With r2SCAN+rVV10, we obtain for monoclinic Cl₄CsSb in No. 12 a G of 8.1 GPa, an E of 20.9 GPa, a transverse contraction ratio of 0.29, a calculated density of 3.62 g/cm^3, a bulk modulus B of 16.5 GPa and an A^U of 0.57.

With r2SCAN+rVV10, we obtain for monoclinic AlF₆InSn in No. 8 an E_hull of 93 meV/atom, a cohesive energy of the solid of 4.59 eV per atom, a calculated density of 4.61 g/cm^3 and a heat of formation with spin-orbit effects included of -2.901 eV per atom.

Calculations on monoclinic CoCrNi₃ in No. 11 with r2SCAN yield a main component V_zz of the EFG tensor at Cr of 1.36 ×10²¹ V/m², a chromium electric field gradient (EFG) asymmetry parameter of 0.41, an abs(C_Q) for Cr of 4.93 MHz, a Cr NQR frequency ν_NQR (highest line) of 2.53 MHz, a main component V_zz of the EFG tensor at Co of -2.23 ×10²¹ V/m² and a cobalt electric field gradient (EFG) asymmetry parameter of 0.90.

Calculations on layered double perovskite CdCl₁₂Cs₄Sb₂ with r2SCAN+rVV10 yield a bulk modulus K of 19 GPa.

With r2SCAN, we obtain for monoclinic InNi₂S₂Se in No. 9 a computed lowest direct bandgap of 0.22 eV.

Calculations on Ti2Nb2VB6 in Cmmm with r2SCAN yield a σ_abs/V for a small spherical nanoparticle in water at λ = 400–700 nm of 13 μm²/μm³ and a σ_abs/V for a small spherical nanoparticle in water at λ = 700–1350 nm of 4.2 μm²/μm³.

Calculations on monoclinic CaO₄Rb₂Th in No. 10 with r2SCAN yield a number of electrons in occupied 2p states per O atom of 5.0 and a normalized first moment of the occupied O 2p projected density of states about the VBM of -1.46 eV.

With r2SCAN, we obtain for orthorhombic F₁₁LaPb₂ in No. 72 a main component V_zz of the EFG tensor at Pb of 11.7 ×10²¹ V/m², a lead electric field gradient (EFG) asymmetry parameter of 0.72, a main component V_zz of the EFG tensor at La of 8.75 ×10²¹ V/m², a lanthanum electric field gradient (EFG) asymmetry parameter of 0.40, an abs(C_Q) for La of 43.6 MHz and a La NQR frequency ν_NQR (highest line) of 9.19 MHz.

Calculations on orthorhombic B₆CdH₁₂N₄O₁₀ in No. 43 with r2SCAN+rVV10 yield a m*_e (∥ layers) of 0.57 m₀, a DOS effective mass m_d* of the conduction band of 0.56 m₀, a N_c at 300 K of 1.1e+19 per cm³, a gap to the next-higher conduction band of 0.92 eV, a hole eff. mass of 4.1 m₀ and an in-plane hole effective mass of 4.1 m₀.

With r2SCAN, we obtain for triclinic triiron tetraselenide in No. 2 a DOS(E_F) of 0.31 per eV per atom.

Calculations on Sr2La6Cu7FeO20 in Pm with HSE06 yield a max. abs. magnetic moment per Fe atom (within atomic spheres) of 3.90 μ_B and a max. abs. magnetic moment per Cu atom (within atomic spheres) of 0.97 μ_B.

With r2SCAN, we obtain for SrCeO3 in Pnma a number of electrons in occupied 5d states per Ce atom of 1.5, a normalized first moment of the occupied Ce 5d projected density of states about the VBM of -2.14 eV, a number of electrons in occupied 4f states per Ce atom of 0.9, a normalized first moment of the occupied Ce 4f projected density of states about the VBM of -0.83 eV, a number of electrons in occupied 2p states per O atom of 4.9 and a normalized first moment of the occupied O 2p projected density of states about the VBM of -1.29 eV.

Calculations on monoclinic Ba₂IrO₁₂Pt₃ in No. 12 with r2SCAN yield a number of electrons in occupied 2p states per O atom of 4.9 and an O 2p-band center vs. E_F (occupied states) of -3.49 eV.

With r2SCAN, we obtain for tetragonal Cu₅Ge₂Mg in No. 123 a G of 25.3 GPa, an E of 70.4 GPa, a transverse contraction ratio of 0.39, a calculated density of 7.61 g/cm^3, a bulk modulus B of 110 GPa and an A^U of 13.

Calculations on RbPuGeS4 in P-1 with r2SCAN+rVV10 yield a DOS effective mass m_d* of the conduction band of 9.4 m₀, a N_c at 300 K of 7.3e+20 per cm³, a separation between the lowest conduction band and the next one of the same spin of 0.09 eV, an energy separation to the opposite-spin conduction band minimum of 1.11 eV, a hole eff. mass of 32 m₀ and a hole DOS mass m_dh of 10 m₀.

With r2SCAN, we obtain for TiTaMn2 in Fm-3m (remark: metallic, and in good metals electrons carry most of the heat) a ratio of bulk modulus to shear modulus of 2.39, a longitudinal wave speed c_L of 5.54 km/s, a transverse acoustic velocity of 2.87 km/s, a Debye velocity of 3.21 km/s, a Debye temperature of 401 K and a minimum lattice thermal conductivity κ_min of 1.1 W/(m·K).

With r2SCAN, we obtain for monoclinic EuMnOTe₂ in No. 12 a Eu 5d partial density of states at the Fermi level per eV per Eu atom of 0.075, a Eu 4f partial density of states at the Fermi level per eV per Eu atom of 2.97, a Mn 3d partial density of states at the Fermi level per eV per Mn atom of 0.17, an O 2p partial density of states at the Fermi level per eV per O atom of 0.17, a Te 5s partial density of states at the Fermi level per eV per Te atom of 0.015 and a Te 5p partial density of states at the Fermi level per eV per Te atom of 0.44.

Calculations on monoclinic AlPt₆Y₂ in No. 12 with r2SCAN yield a minimum Pt–Al interatomic distance of 2.47 Å and a minimum Y–Pt interatomic distance of 2.96 Å.

With r2SCAN, we obtain for La2MgAl3 in P63/mmc a width of the hyperbolic region of 0.00 eV and an average interband ε₂ between 800 and 2500 nm of 45.

Calculations on orthorhombic Pd₂Sn₂TaY in No. 31 with r2SCAN yield an average QTAIM atomic volume of Y of 15.7 Å3, an average QTAIM atomic volume of Ta of 17.2 Å3, an average QTAIM atomic volume of Pd of 23.1 Å3 and an average QTAIM atomic volume of Sn of 25.7 Å3.

With r2SCAN, we obtain for rhombohedral Al₆AuGd₂Si₄ in No. 166 a σ_abs/V for a small spherical nanoparticle in water at λ = 400–700 nm of 12 μm²/μm³ and a σ_abs/V for a small spherical nanoparticle in water at λ = 700–1350 nm of 5.9 μm²/μm³.

With r2SCAN shifted to the HSE06 gap, we obtain for hexagonal Hg₂INaO₂ in No. 180 a static index of refraction (electronic only) of 2.20, a clamped-ion dielectric permittivity ε(∞) of 4.82, a refractive index at a wavelength of 589 nm of 2.31, a static electronic birefringence of 0.205, a double refraction for 589 nm light of 0.246 and a threshold energy for direct absorption of 1 per micrometer of 3.41 eV.

With r2SCAN, we obtain for trigonal CrO₆PaPt in No. 163 a number of electrons in occupied 5f states per Pa atom of 1.6, a normalized first moment of the occupied Pa 5f projected density of states about the VBM of -2.49 eV, a number of electrons in occupied 2p states per O atom of 4.7 and a normalized first moment of the occupied O 2p projected density of states about the VBM of -3.41 eV.

Calculations on tetragonal IrK₂O₄Ra in No. 119 with r2SCAN yield a ΔH_f of -1.72 eV per atom.